jarosite-type KFe3(SeO4)2(OH)6 by r2SCAN+U → specific heat at constant volume at 298 K 0.696 kJ/(kg K)
orthorhombic BaGaF5 [P2_12_12_1] by DFT-r2SCAN → specific heat at constant volume at 298 K 0.494 kJ/(kg K)
tetragonal Zn2GeSiN4 [I-4] by DFT-r2SCAN → specific heat at constant volume at 298 K 0.462 kJ/(kg K)
SrLaMgTaO6 [Pc] by DFT-r2SCAN → specific heat at constant volume at 298 K 0.375 kJ/(kg K)
orthorhombic AlVMoO7 [Pnma] by DFT-r2SCAN → specific heat at constant volume at 298 K 0.608 kJ/(kg K)
YWN3 [Ama2] by DFT-r2SCAN → specific heat at constant volume at 298 K 0.291 kJ/(kg K)
monoclinic Ga2Al2GeO8 [C2/m] by DFT-r2SCAN → specific heat at constant volume at 298 K 0.559 kJ/(kg K)
AgCdInS3 [Cm] by r2SCAN+rVV10 → specific heat at constant volume at 298 K 0.321 kJ/(kg K)
AgTi2(PO4)3 [R-3c] by DFT-r2SCAN → specific heat at constant volume at 298 K 0.607 kJ/(kg K)
La(SO4)Cl [P21/c] by DFT-r2SCAN → specific heat at constant volume at 298 K 0.458 kJ/(kg K)
KAu(IO3)4 [C2] by DFT-r2SCAN → specific heat at constant volume at 298 K 0.374 kJ/(kg K)
monoclinic Ag2Al2TeSe3 [C2] by r2SCAN+rVV10 → specific heat at constant volume at 298 K 0.292 kJ/(kg K)
tetragonal LiBaZr2F11 [I4/m] by DFT-r2SCAN → specific heat at constant volume at 298 K 0.584 kJ/(kg K)
SrCu(OH)4·H2O [P2/c] by DFT-r2SCAN → specific heat at constant volume at 298 K 0.792 kJ/(kg K)
rhombohedral BSeF [R3m] by r2SCAN+rVV10 → specific heat at constant volume at 298 K 0.509 kJ/(kg K)
rhombohedral KTl2UI6 [R3] by r2SCAN+U → specific heat at constant volume at 298 K 0.171 kJ/(kg K)
monoclinic Ba2Cu(OH)6 [P2_1/c] by DFT-r2SCAN → specific heat at constant volume at 298 K 0.524 kJ/(kg K)
monoclinic AuIn5Te8 [C2] by r2SCAN+rVV10 → specific heat at constant volume at 298 K 0.190 kJ/(kg K)
monoclinic Ca2VN3 [C2/c] by DFT-r2SCAN → specific heat at constant volume at 298 K 0.655 kJ/(kg K)
tetragonal GdYV2O8 [I-4m2] by DFT-r2SCAN → specific heat at constant volume at 298 K 0.467 kJ/(kg K)
BaAg2GeSe4 [I222] by r2SCAN+rVV10 → specific heat at constant volume at 298 K 0.259 kJ/(kg K)
anti-PbCl2-type Rb2S by r2SCAN+rVV10 → specific heat at constant volume at 298 K 0.360 kJ/(kg K)
tetragonal Li6Si2O7 [P-42_1m] by DFT-r2SCAN → specific heat at constant volume at 298 K 1.19 kJ/(kg K)
cubic BaLa2O4 [Fd-3m] by DFT-r2SCAN → specific heat at constant volume at 298 K 0.322 kJ/(kg K)